Simulation summary

compound & symmetry & theory & result \\
\hline
Al$_{2}$ZnCu$_{4}$Mg & P4/mmm & DFT-r2SCAN & Im ε$_{inter}$ at ħω = 0.5 eV 26; Im ε$_{inter}$ at ħω = 0.75 eV 8.1; Im ε$_{inter}$ at ħω = 1 eV 5.3; Im ε$_{inter}$ at ħω = 1.25 eV 5.7; Im ε$_{inter}$ at ħω = 1.5 eV 8.6; Im ε$_{inter}$ at ħω = 2 eV 28 \\
Mn$_{3}$Si$_{2}$Te$_{6}$ & P$\bar{3}$1c & r2SCAN+rVV10 & effective density of states in the valence band at room temperature 2.4e+19 per cm³; energy separation to the next valence band of the same spin 0.00 eV; energy distance to the opposite-spin VBM 0.18 eV \\